Computed values

Ce-doped wurtzite ZnO with Ce on 4.17% of cation sites and charge-compensating vacancies on 4.17% of cation sites, stress-free, one quasi-random Zn44Ce2O48 cell, single domain by HSE06 (remark: not checked against measurements) -> piezoelectric constant e33 0.91 C/m², piezoelectric constant e31 -0.66 C/m², piezoelectric constant e15 -0.50 C/m², piezoelectric constant e31,f of a clamped film -1.07 C/m²
polar orthorhombic (Pca21) HfO$_{2}$ with Sc on 12.5% of the cation sites and W on 6.25% of the cation sites, stress-free, one quasi-random Hf26Sc4W2O64 cell, single domain, axis 1 the long one and 3 along the polarization as counted from fluorite by HSE06 (remark: not checked against measurements) -> piezoelectric constant e33 -1.61 C/m², piezoelectric constant e31 -2.73 C/m², piezoelectric constant e32 -1.70 C/m², piezoelectric constant e15 -0.52 C/m², piezoelectric constant e24 0.40 C/m²
polar orthorhombic HfO$_{2}$ whose cation sites are 12.5% La and 6.25% Si, with 3.12% of the O sites vacant to compensate, stress-free, one quasi-random Hf26La4Si2O62 cell, single domain, axis 1 the long one and 3 along the polarization as counted from fluorite by HSE06 (remark: not checked against measurements) -> piezoelectric constant e33 -0.65 C/m², piezoelectric constant e31 -1.00 C/m², piezoelectric constant e32 -0.44 C/m², piezoelectric constant e15 0.38 C/m², piezoelectric constant e24 1.18 C/m²
polar Pca2₁ phase of Hf$_{0.5}$Zr$_{0.5}$O$_{2}$ with 12.5 cat.% Pr and compensating vacancies on 3.12% of O sites, stress-free, one quasi-random Hf14Zr14Pr4O62 cell, single domain, axis 1 the long one and 3 along the polarization as counted from fluorite by HSE06 (remark: not checked against measurements) -> piezoelectric constant e33 -0.89 C/m², piezoelectric constant e31 -0.93 C/m², piezoelectric constant e32 -1.15 C/m², piezoelectric constant e15 -0.01 C/m², piezoelectric constant e24 0.60 C/m²
polar Pca2₁ phase of Hf$_{0.75}$Zr$_{0.25}$O$_{2}$ with 12.5 cat.% Sc and compensating vacancies on 3.12% of O sites, stress-free, one quasi-random Hf21Zr7Sc4O62 cell, single domain, axis 1 the long one and 3 along the polarization as counted from fluorite by r2SCAN+rVV10 (remark: not checked against measurements; functionals disagree widely) -> piezoelectric constant e33 -0.55 C/m²
Ca-Si co-doped wurtzite GaN with 8.33% Ca and 8.33% Si on the cation sites, (0001) film at 0% biaxial strain, one quasi-random Ga40Ca4Si4N48 cell, single domain by LDA (remark: not checked against measurements) -> piezoelectric constant e33 0.84 C/m², piezoelectric constant e31 -0.43 C/m², piezoelectric constant e15 -0.36 C/m², piezoelectric constant e31,f of a clamped film -0.69 C/m²
polar orthorhombic (Pca21) Hf0.25Zr0.75O2 with Ti on 3.12% of the cation sites, stress-free, one quasi-random Zr24Hf7TiO64 cell, single domain, axis 1 the long one and 3 along the polarization as counted from fluorite by HSE06 (remark: not checked against measurements) -> piezoelectric constant e33 -1.59 C/m², piezoelectric constant e31 -2.50 C/m², piezoelectric constant e32 -1.96 C/m², piezoelectric constant e15 -0.44 C/m², piezoelectric constant e24 0.58 C/m²
polar orthorhombic (Pca21) Hf$_{0.5}$Zr$_{0.5}$O$_{2}$ with Si on 6.25% of the cation sites and Ce on 6.25% of the cation sites, stress-free, one quasi-random Hf14Zr14Si2Ce2O64 cell, single domain, axis 1 the long one and 3 along the polarization as counted from fluorite by PBEsol (remark: not checked against measurements) -> piezoelectric constant e33 -2.01 C/m², piezoelectric constant e31 -1.58 C/m², piezoelectric constant e32 -2.04 C/m², piezoelectric constant e15 -0.21 C/m², piezoelectric constant e24 0.82 C/m²
polar Pca2₁ phase of Hf$_{0.5}$Zr$_{0.5}$O$_{2}$ with 18.8 cat.% Tb and compensating vacancies on 4.69% of O sites, stress-free, one quasi-random Hf13Zr13Tb6O61 cell, single domain, axis 1 the long one and 3 along the polarization as counted from fluorite by PBEsol (remark: not checked against measurements; the polar phase is strongly distorted; a more distorted form of the stress-free polar phase is lower) -> piezoelectric constant e33 -0.31 C/m², piezoelectric constant e31 0.56 C/m², piezoelectric constant e32 -0.32 C/m², piezoelectric constant e15 0.11 C/m², piezoelectric constant e24 0.51 C/m²
Li-Ta co-doped wurtzite GaN with 16.7% Li and 16.7% Ta on the cation sites, stress-free, one quasi-random Ga32Li8Ta8N48 cell, single domain by PBEsol (remark: not checked against measurements; the gap is narrow, which makes responses unsure; functionals disagree widely) -> piezoelectric constant e33 1.07 C/m²
polar orthorhombic (Pca21) ZrO$_{2}$ with Sr on 3.12% of the cation sites and Nb on 6.25% of the cation sites, stress-free, one quasi-random Zr29Nb2SrO64 cell, single domain, axis 1 the long one and 3 along the polarization as counted from fluorite by HSE06 (remark: not checked against measurements) -> piezoelectric constant e33 -1.50 C/m², piezoelectric constant e31 -2.49 C/m², piezoelectric constant e32 -1.95 C/m², piezoelectric constant e15 -0.34 C/m², piezoelectric constant e24 0.74 C/m²
o-Hf$_{0.5}$Zr$_{0.5}$O$_{2}$ (Pca2₁, polar) with 3.12% of O sites vacant and uncompensated, (001) film at -2% biaxial strain, one quasi-random Hf16Zr16O62 cell, single domain, axis 1 the long one and 3 along the polarization as counted from fluorite by LDA (remark: not checked against measurements) -> piezoelectric constant e33 -1.45 C/m², piezoelectric constant e31 -0.69 C/m², piezoelectric constant e32 -1.58 C/m², piezoelectric constant e15 -0.01 C/m², piezoelectric constant e24 0.89 C/m²
Zn-Hf co-doped wurtzite GaN with 8.33% Zn and 8.33% Hf on the cation sites, (0001) film at +2% biaxial strain, one quasi-random Ga40Zn4Hf4N48 cell, single domain by r2SCAN+rVV10 (remark: not checked against measurements) -> piezoelectric constant e33 1.52 C/m², piezoelectric constant e31 -0.33 C/m², piezoelectric constant e15 -0.18 C/m², piezoelectric constant e31,f of a clamped film -0.83 C/m²
wurtzite GaN with Ca on 18.8% of the cation sites and compensating vacancies on 6.25% of the N sites, stress-free, one quasi-random Ga39Ca9N45 cell, single domain by r2SCAN (remark: not checked against measurements) -> piezoelectric constant e33 1.06 C/m², piezoelectric constant e31 -0.43 C/m², piezoelectric constant e15 -0.32 C/m², piezoelectric constant e31,f of a clamped film -0.79 C/m²
Se-substituted polar orthorhombic HfO$_{2}$ (Pca2_1) with Se on 6.25% of the anion sites, stress-free, Hf32O60Se4 cell, single domain, axis 1 the long one and 3 along the polarization as counted from fluorite by HSE06 (remark: not checked against measurements) -> piezoelectric constant e33 -1.45 C/m², piezoelectric constant e31 -1.22 C/m², piezoelectric constant e32 -0.76 C/m², piezoelectric constant e15 -0.14 C/m², piezoelectric constant e24 0.39 C/m²
Mg-Sn co-doped wurtzite GaN with 12.5% Mg and 12.5% Sn on the cation sites, stress-free, one quasi-random Ga36Mg6Sn6N48 cell, single domain by PBEsol (remark: not checked against measurements) -> piezoelectric constant e33 1.01 C/m², piezoelectric constant e31 -0.49 C/m², piezoelectric constant e15 -0.32 C/m², piezoelectric constant e31,f of a clamped film -0.79 C/m²